[PBEsol] Zr₂Ni₂Sn intermetallic (P4₂/mnm, tetragonal), (100) face, film 10.5 angstroms in thickness: work function = 3.67 eV
[r²SCAN+D3(BJ)] TiN3Cl3 (P-1), O substituting for Cl (site 3 of 3), 16.7% O: lattice constant a = 5.765 Å, mean distance from the doped site to its nearest neighbour = 1.782 Å, change in volume per atom = -4.057 %